Formula, System, Method, Remark, Result
otherwise unpassivated Si(001)-(2×1), "reaction H* + H* → H2(g) (recombinative desorption) at the two atoms of one dimer (Si-H and Si-H), cell cross-section 2.36 nm² parallel to the surface", transition-state theory on rev-vdW-DF2//r²SCAN+rVV10, r2SCAN+rVV10 missed its lab check on barriers, log10[k(400 °C)/s⁻¹] -3.4; log10[k(600 °C)/s⁻¹] 0.5; log10[k(800 °C)/s⁻¹] 2.9; log10[k(1000 °C)/s⁻¹] 4.6
"dried amorphous SiO2, with strained, exposed Si and 1.4 free OH per nm²", "reaction O-H* + HfCl4 → O-HfCl3* + HCl (first ligand exchange), cell cross-section 1.45 nm² parallel to the surface", transition-state theory on rev-vdW-DF2//r²SCAN+rVV10, r2SCAN+rVV10 missed its lab check on barriers; a higher saddle may lie on the way; a lower path may exist; one patch of a glass that a learned potential made, common logarithm of the rate constant in s⁻¹ for the adsorbed reactant to cross the barrier at 400 °C 7.8
"Si0.5Ge0.5(100)-(2×1) surface, each dimer atom capped by one H", "etch step (*Ge)(*Si)SiF2 + HF(g) + H2O(g) → (*Si)SiF3 + *GeH + H2O(g) (HF breaking the Si-Ge back bond, with H2O as the proton's relay; once the site has reacted with 1 HF), initial coordination shell of one Si at the site: 2 F at 1.60 and 1.60 Å, 1 Si at 2.35 Å, 1 Ge at 2.38 Å, supercell area 1.22 nm²", transition-state theory on ωB97M-V//r²SCAN+rVV10 with a CCSD(T) cluster correction, r2SCAN+rVV10 missed its lab check on barriers; a lower path may exist; one random arrangement of the alloy, "lg(k/s⁻¹) at 25 °C, reactant already adsorbed -11.0; lg(k/s⁻¹) at 250 °C, reactant already adsorbed -1.6; lg(k/s⁻¹) at 600 °C, reactant already adsorbed 3.4"